Calculated properties

r2SCAN+rVV10 run on tetragonal ordered TiNiCuIn0.5Al0.5 (space group P-4m2, tetragonal), neutral Ti vacancy defect (v_Ti) (14-fold site), vs. pure elements, 32 atoms/cell finished: ΔEf = 2.34 eV
r2SCAN+D3(BJ) run on anti-ReO3-type sodium nitride, neutral N vacancy defect (v_N), 32-atom supercell, N-rich conditions (remark: doubtful: it includes the strain energy of another functional's geometry) finished: ΔEf = 0.07 eV
r2SCAN+SOC run on tetragonal Al9NiRu2Ti4 (space group P4mm, tetragonal), neutral Ti vacancy defect (v_Ti) (site 4 of 4), vs. pure elements, 32 atoms/cell (remark: doubtful: it includes the strain energy of another functional's geometry) finished: ΔEf = 1.98 eV
DFT (r2SCAN) run on cubic Cu3MoSe4 (space group P-43m, cubic), neutral Cu on the Se site (Cu_Se), vs. pure elements, 32 atoms/cell finished: ΔEf = 2.94 eV
SevenNet-0 (machine-learned potential) run on rhombohedral Al2Hf2Si2C5 (space group R3m, rhombohedral), neutral Al on the Hf site (Al_Hf) (6-fold site), vs. pure elements, 44 atoms/cell finished: ΔEf = 2.52 eV
DFT (LDA) run on monoclinic Al7Ag5 (space group Pm, monoclinic), neutral Ag vacancy defect (v_Ag) (site 3 of 4), 24-atom supercell, Al-rich conditions (remark: doubtful: it includes the strain energy of another functional's geometry) finished: ΔEf = 0.82 eV
SCAN run on Sn8GeSi7 (space group P-4), neutral Si interstitial, 32-atom cell, from the pure elements (remark: doubtful: it includes the strain energy of another functional's geometry) finished: ΔEf = 3.10 eV
DFT (LDA) run on InAlP2 (space group Cm), neutral In vacancy (site 3 of 3), 36-atom cell, from the pure elements (remark: doubtful: it includes the strain energy of another functional's geometry) finished: ΔEf = 3.24 eV
SOGGA run on tetragonal InPd6Hf (space group P4/mmm, tetragonal), neutral Pd on the Hf site (Pd_Hf), vs. pure elements, 32 atoms/cell finished: ΔEf = 4.28 eV
hybrid DFT (HSE06) run on orthorhombic Cd3S2Se (space group Immm, orthorhombic), neutral S vacancy defect (v_S), vs. pure elements, 30 atoms/cell (remark: doubtful: it includes the strain energy of another functional's geometry) finished: ΔEf = 2.48 eV
PET-OMAD-S (machine-learned potential) run on hexagonal AuYSi (space group P6_3/mmc, hexagonal), neutral Si vacancy defect (v_Si), vs. pure elements, 24 atoms/cell finished: ΔEf = 2.15 eV
DFT (PBEsol) run on monoclinic Mo3Ti5C2N2 (space group C2, monoclinic), neutral Ti vacancy defect (v_Ti) (site 1 of 4), vs. pure elements, 36 atoms/cell finished: ΔEf = 3.47 eV